Simulation summary

When a single Re adatom on the Rh(111) surface is calculated with GGA-PBEsol (remark: the same calculation in r2SCAN+rVV10 missed its lab check on metal adatoms), the atomic adsorption energy with respect to the isolated atom (negative means binding) is -6.087 eV.